DFT results

Q: What does LDA give for a two-dimensional (2D) nanosheet of manganese niobium sulfide (MnNb2S6) (space group C2/m, monoclinic) (2 layers) (remark: not the ground state)?
A: The density of states within about 0.2 eV of the Fermi level is 0.346 states/eV per atom, the spin polarisation near the Fermi level is -52.25 % and the largest spin moment on one atom is 3.018 μB.

Q: What does PBEsol give for the (110) surface of ZrCoNiZn (space group F-43m) (4.2 Å film) (remark: doubtful)?
A: The density of states within about 0.2 eV of the Fermi level is 0.638 states/eV per atom.

Task: estimate the TM result for a (001) slab of RhPt8Al2 intermetallic (space group C2/m, monoclinic) (5.9 Å film).
Answer: density of states within about 0.2 eV of the Fermi level 0.907 states/eV per atom

Q: What does WC give for MgYSc intermetallic (space group P4/nmm, tetragonal)?
A: The density of states within about 0.2 eV of the Fermi level is 1.217 states/eV per atom.

Q: What does HSE06 give for a (11-20) slab of scandium zirconium oxide (Sc2ZrO) (space group P6_3/mmc, hexagonal) (6.3 Å film)?
A: The density of states within about 0.2 eV of the Fermi level is 0.622 states/eV per atom.

Task: estimate the HSE06 result for a (010)-oriented C2PS3Y6 surface (space group C2/m, monoclinic) (11.3 Å film).
Answer: density of states within about 0.2 eV of the Fermi level 0.390 states/eV per atom

Task: estimate the HSE06 result for the (110) surface of V4W3Mn (space group P4/mmm) (4.2 Å film).
Answer: density of states within about 0.2 eV of the Fermi level 0.958 states/eV per atom

Q: What does BEEF-vdW give for the (001) surface of MoCo8 (space group I4/mmm) (3.5 Å film) (remark: doubtful)?
A: The density of states within about 0.2 eV of the Fermi level is 1.266 states/eV per atom, the spin polarisation near the Fermi level is -37.53 % and the largest spin moment on one atom is 1.522 μB.

Q: What does HSE06 give for the (100) surface of CaAg2GaS4 (space group I-42m) (13.6 Å film)?
A: The density of states within about 0.2 eV of the Fermi level is 0.291 states/eV per atom.

Q: What does LDA give for a (100) slab of Ag5Zn2Ga4 intermetallic (space group C2/m, monoclinic) (9.2 Å film)?
A: The density of states within about 0.2 eV of the Fermi level is 0.382 states/eV per atom.

Q: What does PBEsol give for VMnFeAl intermetallic (space group F-43m, cubic)?
A: The density of states within about 0.2 eV of the Fermi level is 0.712 states/eV per atom, the mean Fermi velocity is 2.109 10⁵ m/s, the spin polarisation near the Fermi level is -80.62 %, the shear modulus (Hill average) is 126.4 GPa, the Young's modulus (Hill average) is 319.4 GPa and the elastic constant C11 is 371.6 GPa.

Q: What does r2SCAN give for the (0001) surface of Au3SnBi3 (space group R-3) (11.3 Å film) (remark: doubtful)?
A: The density of states within about 0.2 eV of the Fermi level is 0.476 states/eV per atom.

Q: What does HISS+SOC give for the (100) surface of Ti2WSi2 (space group P4/mbm) (9.7 Å film)?
A: The density of states within about 0.2 eV of the Fermi level is 0.408 states/eV per atom.

Task: estimate the TM result for YPtPdIn (space group F-43m).
Answer: density of states within about 0.2 eV of the Fermi level 0.484 states/eV per atom and mean Fermi velocity 6.980 10⁵ m/s

Q: What does PBEsol+D3(BJ) give for the (0001) surface of Mg4Zn3 (space group P63/m) (9.2 Å film)?
A: The density of states within about 0.2 eV of the Fermi level is 0.357 states/eV per atom.

Task: estimate the HSE06 result for a (110) slab of Nb3Rh intermetallic (space group Fm-3m, cubic) (4.5 Å film).
Answer: density of states within about 0.2 eV of the Fermi level 0.576 states/eV per atom